the free ion's multiplets run on Pr2ScGaO6 [P2_1/c] finished: effective magnetic moment of the free f ion at 300 K = 3.6 Bohr magnetons
r²SCAN run on Ti4Co9Al3 [I4/mmm] finished: density ρ = 6.76 g/cc, E_hull (compound itself excluded from the hull) = 25 meV/atom, E_coh = 4.98 eV atom⁻¹, DOS at E_F = 0.31 per eV per atom
r²SCAN+U run on (110) Cr2MoO6 surface [P4_2/mnm], on: anion finished: E_ads(H) on an anion = -2.15 eV
r²SCAN run on La2CoScO6 [P2_1/c] finished: enthalpy of formation = -3.2 eV atom⁻¹
r²SCAN run on WPd12 [Im-3], (310) surface finished: surface energy γ = 1.7 J/m2
r²SCAN run on Hf3ZrC3N [P6_3mc] finished: enthalpy of formation = -1.3 eV atom⁻¹
r²SCAN run on (111) Cu2BeGeSe4 surface [I-42m] finished: surface energy γ = 0.4 J/m2
r²SCAN run on SrLaSc3RuSn2 [P4/mmm] finished: compression modulus = 59 GPa
r²SCAN run on Ba3O(O2)2 [I4mm], (001) surface (remark: may be polar) finished: surface energy γ = 0.5 J/m2
r²SCAN with spin-orbit coupling run on TaNb2N3 [P-6m2], temperature: 300, doping: 20 finished: conductivity effective mass at an electron concentration of 10²⁰ cm⁻³ and 300 K = 0.55 m₀, transport effective mass of holes for p = 10²⁰ cm⁻³ at 300 K = 0.39 m₀
r²SCAN run on LiY3SiS7 [P63] finished: average volume per atom = 20 Å3/atom
G0W0 from r²SCAN run on calcite-type InBO3, start: r²SCAN finished: smallest direct energy gap from single-shot GW with r²SCAN orbitals and eigenvalues = 6.05 eV, offset of the smallest direct gap above the band gap in G0W0 starting from r2SCAN = 0.49 eV
r²SCAN run on HoWO4Cl [P4/nmm] finished: average volume per atom = 20 Å3/atom
the study of a defect (r²SCAN+rVV10, against HSE06's band edges) run on CdAl2SiAs4 [I-42m], interstitial H finished: defect formation enthalpy at mid-gap E_F under the growth conditions most favourable to the defect = 1.85 eV
r²SCAN+rVV10 run on (213) Li3InSb2 surface [I-42d] finished: surface energy γ = 0.6 J/m2
r²SCAN run on Ru3Rh [P-3m1] finished: magnetic moment = 0.0 μB/atom
r²SCAN run on scheelite-type AgReO4 finished: compression modulus = 48 GPa [measured: bulk modulus = 31 GPa]
r²SCAN+rVV10 run on (100) K2CuP surface [Cmcm] finished: semilocal ionization energy = 1.56 eV, electron affinity χ from a semilocal functional = 0.27 eV
r²SCAN, against HSE06's band edges run on Li2AgGaSiS5 [P21], P on S's site finished: E_C − E_D = 2.62 eV, E_A − E_V = 1.43 eV, depth of the deepest CTL from the closest band edge = 1.43 eV, acceptor PL peak energy = 1.74 eV, classical energy barrier to non-radiative capture at the defect = 1.91 eV
PBE0 run on Sr2Sc2O5 [Cmcm] finished: calculated band gap = 5.5 eV
r²SCAN run on ZrSi [I4_1/amd], elements: metals finished: lowest antisite pair formation energy = 5.45 eV
r²SCAN run on Zr3N4 [C2/m], no spin finished: density ρ = 5.34 g/cc, E_coh = 6.78 eV atom⁻¹ [measured: Zr3N4 (phase not stated): density = 5.9 g/cm³]
r²SCAN run on Mg15SnTe16 [I-43m] finished: enthalpy of formation = -1.0 eV atom⁻¹
r²SCAN+rVV10 run on B9C2N9 [Cm] finished: shear modulus = 102 GPa, elastic modulus = 249 GPa
GGA-PBEsol run on (10-11) Ta36SnSi17C18 surface [P-6m2] finished: surface energy γ = 2.5 J/m2
HSE run on NdTbGaAlO6 [P21] finished: average volume per atom = 11 Å3/atom
r²SCAN+rVV10 run on CsHf8Zn2Bi4 [P4/mmm] finished: density ρ = 10.61 g/cc, E_coh = 4.78 eV atom⁻¹, DOS at E_F = 0.543 per eV per atom
r²SCAN run on (001) TaW2Co2NiB3 surface [Pnma], NSP calculation finished: surface energy γ = 3.6 J/m2
r²SCAN+rVV10, with faces that a learned potential relaxed and DFT didn't run on Bi2MgO4 [P4_2/mbc] finished: formation energy of a 5 nm nanoparticle from MLIP-relaxed slabs (no DFT relaxation) = -1.720 eV atom⁻¹
an optimally tuned hybrid with spin-orbit coupling run on NbO(AsO4) [P4/n] finished: calculated band gap = 5.5 eV
r²SCAN run on (001) LaHf2Ir2 surface [I4/mmm] finished: E_vac − E_F = 2.9 eV
r²SCAN run on TaSbO4F2 [P3_2] finished: compression modulus = 39 GPa